Simulation summary

Formula & Case & Method & Remark & Thermodynamic threshold (T = 0 K) [eV] \\
\hline
gas-phase dissociative ionization e⁻ + B(OEt)3 → B(OEt)2 + OEt⁺ (rearranged) + 2 e⁻ & - & ωB97M-V//ωB97X-D3(BJ) & not checked against measurements & 12.08 \\
the gas-phase ion-pair formation e⁻ + SiF3(NHtBu) → SiF2(NHtBu)⁺ + F⁻ + e⁻ & - & r²SCAN-D4//ωB97X-D3(BJ) & not checked against measurements & 10.69 \\
electron-induced heterolytic cleavage HfHCl → HfH⁺ + Cl⁻ in the gas phase & - & PBE0-D3(BJ)//ωB97X-D3(BJ) & not checked against measurements & 8.48 \\
gas-phase dissociative ionization e⁻ + Ru(CO)3(CNMe) → Ru(CO)3 + CNMe⁺ + 2 e⁻ & CNMe: methyl isocyanide & PBE0-D3(BJ)//ωB97X-D3(BJ) & not checked against measurements & 13.27 \\